First-principles data

Mn5Fe5Ga2 (C2/m, #12) was studied in r2SCAN meta-GGA, where its Mn 3d PDOS at EF (states/eV/Mn atom) equals 0.43, its Fe 3d PDOS at EF (states/eV/Fe atom) equals 0.55, its Ga 4s PDOS at EF (states/eV/Ga atom) equals 0.035 and its Ga 4p PDOS at EF (states/eV/Ga atom) equals 0.24.

SrIrAs2 (Cmcm, #63) was studied in r2SCAN meta-GGA, where its Sr 4d PDOS at EF (states/eV/Sr atom) equals 0.21, its Ir 5d PDOS at EF (states/eV/Ir atom) equals 0.50, its As 4s PDOS at EF (states/eV/As atom) equals 0.040 and its As 4p PDOS at EF (states/eV/As atom) equals 0.34.

Within r2SCAN meta-GGA, MgAg5 (C2/m, #12) is found to have an Ag 4d PDOS at EF (states/eV/Ag atom) of 0.036.

BaSr2BiO6 (P21/c, #14) was studied in r2SCAN meta-GGA, where its Ba 5d PDOS at EF (states/eV/Ba atom) equals 0.025, its Sr 4d PDOS at EF (states/eV/Sr atom) equals 0.021, its Bi 6s PDOS at EF (states/eV/Bi atom) equals 0.002, its Bi 6p PDOS at EF (states/eV/Bi atom) equals 0.002 and its O 2p PDOS at EF (states/eV/O atom) equals 0.43.

RhIr2Pt2 (C2/m, #12) was studied in r2SCAN meta-GGA, where its Rh 4d PDOS at EF (states/eV/Rh atom) equals 1.36, its Ir 5d PDOS at EF (states/eV/Ir atom) equals 1.14 and its Pt 5d PDOS at EF (states/eV/Pt atom) equals 0.90.

Within r2SCAN meta-GGA, ScMgZrAl (F-43m) is found to have a Sc 3d PDOS at EF (states/eV/Sc atom) of 0.77, a Zr 4d PDOS at EF (states/eV/Zr atom) of 1.18 and an Al 3p PDOS at EF (states/eV/Al atom) of 0.13.

Ti2MnPt3 (P4/mmm) was studied in r2SCAN meta-GGA, where its Ti 3d PDOS at EF (states/eV/Ti atom) equals 0.75, its Mn 3d PDOS at EF (states/eV/Mn atom) equals 0.16 and its Pt 5d PDOS at EF (states/eV/Pt atom) equals 0.15.

BaGa2Al2 (I4/mmm) was studied in r2SCAN meta-GGA, where its Ba 5d PDOS at EF (states/eV/Ba atom) equals 0.21, its Ga 4s PDOS at EF (states/eV/Ga atom) equals 0.072, its Ga 4p PDOS at EF (states/eV/Ga atom) equals 0.26 and its Al 3p PDOS at EF (states/eV/Al atom) equals 0.24.